First-principles data

We ran r2SCAN on the 119Sn Mössbauer effect in LaNiRhSnAs [P4/nmm] and found that its isomer shift against CaSnO3 or SnO2 (Sn) is 1.70 mm/s, its quadrupole splitting (Sn) is 0.19 mm/s, its field gradient Vzz (Sn) is -2.30 ×10²¹ V/m² and its field gradient's asymmetry (Sn) is 0.00. We ran r2SCAN+rVV10 on Te₂Se [P6₃/mmc] and found that its plasma frequency is 1.22 eV, its rms Fermi velocity is 4.45 ×10⁵ m/s, its resistivity times mean free path is 164 ×10⁻¹⁶ Ω m², its lowest plasma frequency is 1.11 eV, its highest plasma frequency is 1.41 eV and its resistivity times mean free path along best axis is 125 ×10⁻¹⁶ Ω m². We ran r2SCAN on Nb₂Pt₃S₈ [Pbam] and found that its energy of formation is -0.88 eV/atom. We ran r2SCAN+rVV10 on BaRhSb [P21/c] and found that its energy of formation is -0.91 eV/atom. When BaMg₂PtGa [P4/mmm] is calculated with r2SCAN, the mean Bader charge (Ba) is 0.95 e, the mean Bader charge (Mg) is 1.30 e, the mean Bader charge (Pt) is -3.44 e and the mean Bader charge (Ga) is -0.10 e. When Rb₂LaOsO₆ [Fm3̄m] is calculated with r2SCAN, the net moment is 0.09 μB/atom. We ran r2SCAN on the 119Sn Mössbauer spectrum of Zn6Ga12Sn [R-3m] and found that its isomer shift against CaSnO3 or SnO2 (Sn) is 2.10 mm/s and its quadrupole splitting (Sn) is 0.05 mm/s. We ran r2SCAN on AcSbF₈ [P2₁/m] and found that its mean Bader basin volume (Ac) is 21.1 Å³, its mean Bader basin volume (Sb) is 8.2 Å³ and its mean Bader basin volume (F) is 16.0 Å³.